Calculated properties

Within r2SCAN molecular dynamics, a primary knock-on oxygen atom in hafnia (monoclinic baddeleyite structure, axes a < b < c, β = 99°, bonded to 3 Hf, 192-atom cell at 0 K, kicked along [0.79 -1 0.68], 33° from pointing at a bonded neighbour, on a line that passes 1.0 Å from the O atom 2.6 Å ahead, one trajectory after a recoil of 29.7 eV) is found to have a kinetic energy of the primary knock-on atom at 2.97 fs of 25.78 eV, a kinetic energy of the primary knock-on atom at 4.18 fs of 21.48 eV, a kinetic energy of the primary knock-on atom at 5.44 fs of 16.78 eV, a kinetic energy of the primary knock-on atom at 8.34 fs of 16.72 eV, a kinetic energy of the primary knock-on atom at 12.16 fs of 18.01 eV and a kinetic energy of the primary knock-on atom at 18.36 fs of 13.33 eV.

Within r2SCAN molecular dynamics, a primary knock-on carbon atom in silicon carbide (F-43m, cubic) (struck atom bonded to 4 Si, 18.8 eV transferred, single event, 184 atoms per cell, 0 K, initial momentum ~3° off [100] and 52° off the direction to a bonded atom, C lying 4.3 Å downrange at a lateral offset of 0.2 Å) is found to have a kinetic energy of the primary knock-on atom at 2.59 fs of 16.53 eV, a kinetic energy of the primary knock-on atom at 3.24 fs of 15.45 eV, a kinetic energy of the primary knock-on atom at 5.26 fs of 11.94 eV, a kinetic energy of the primary knock-on atom at 7.49 fs of 8.89 eV, a kinetic energy of the primary knock-on atom at 10.99 fs of 6.73 eV and a kinetic energy of the primary knock-on atom at 16.26 fs of 4.85 eV.

Within r2SCAN molecular dynamics, a recoiling N atom in Si3N4 (β-Si3N4 structure, on a threefold axis, bonded to 3 Si, 182-atom cell at 0 K, kicked along [-0.73 0.22 0.51 1], 40° from pointing at a bonded neighbour, on a line that passes 0.4 Å from the Si atom 4.3 Å ahead, one trajectory after a recoil of 15.7 eV) is found to have a kinetic energy of the primary knock-on atom at 2.29 fs of 13.76 eV, a kinetic energy of the primary knock-on atom at 3.83 fs of 10.83 eV, a kinetic energy of the primary knock-on atom at 5.43 fs of 8.09 eV, a kinetic energy of the primary knock-on atom at 8.21 fs of 6.62 eV, a kinetic energy of the primary knock-on atom at 11.55 fs of 4.91 eV and a kinetic energy of the primary knock-on atom at 18.08 fs of 1.67 eV.

Within r2SCAN molecular dynamics, a recoiling Al atom in Al2O3 (corundum structure, bonded to 6 O, 190-atom cell at 0 K, kicked about 3° off [11-20], 29° from pointing at a bonded neighbour, on a line that passes 0.2 Å from the Al atom 4.8 Å ahead, one trajectory after a recoil of 42.8 eV) is found to have a kinetic energy of the primary knock-on atom at 3.22 fs of 37.89 eV, a kinetic energy of the primary knock-on atom at 5.19 fs of 28.99 eV, a kinetic energy of the primary knock-on atom at 7.32 fs of 21.25 eV, a kinetic energy of the primary knock-on atom at 10.71 fs of 16.65 eV, a kinetic energy of the primary knock-on atom at 16.81 fs of 10.15 eV and a kinetic energy of the primary knock-on atom at 24.56 fs of 1.72 eV.

Within r2SCAN molecular dynamics, a primary knock-on oxygen atom in silicon dioxide (α-quartz prototype, PKA CN = 2 (Si), N = 180 atoms, T = 0 K, v0 along [-0.37 -0.63 1 -0.83], 23° to a PKA→neighbor bond, impact parameter b = 0.6 Å for Si 1.5 Å downrange, E_PKA = 35.7 eV, single run) is found to have a kinetic energy of the primary knock-on atom at 313.09 fs of 0.14 eV.